Calculated properties

At the LDA level, orthorhombic Ca3YLu2Co6 [Cmmm, no. 65] (remark: doubtful: it includes the strain energy of another functional's geometry) shows an E_f of 0.11 eV per atom.